According to PET-OMat-S (machine-learned potential), Pd4SeS7 (P3m1, no. 156) (remark: doubtful: it includes the strain energy of another functional's geometry) has a mixing enthalpy with respect to P-3m1 PdSe2 and P-3m1 PdS2 of 3.218 meV per atom. According to rMS-RPBEl, Pd4Se7S (P3m1, no. 156) (remark: doubtful: it includes the strain energy of another functional's geometry) has a mixing enthalpy with respect to P-3m1 PdSe2 and P-3m1 PdS2 of 2.368 meV per atom.